Formula, Space group, Theory, Remark, Energy of formation [eV/atom]
NaAgS, F-43m, PBEsol, -, -0.5
AlIn3Se4, No. 221, r2SCAN+SOC, -, -0.5
In4Sb3As, No. 156, PBEsol, -, -0.1
Sb3InSe2S2Te2, No. 8, r2SCAN+D3(BJ)+SOC, doubtful: it includes the strain energy of another functional's geometry, -0.3